Within DFT-r2SCAN, Nb6Cr (C2/m) is found to have an average Cr-site bond length (8 nearest neighbors) of 2.722 Å.